Simulation summary

Calculations on the vacancy-F pair (v_C–F_C) in 4H-carborundum [P6₃mc] (4H polytype, charge state 0, S = 1/2, both on quasi-cubic C sites, approximately C1 symmetry) with DFT-HSE06 yield a net spin on all the C atoms of 0.20 electrons, a net spin on all the F atoms of 0.10 electrons and a net spin on all the Si atoms of 0.70 electrons.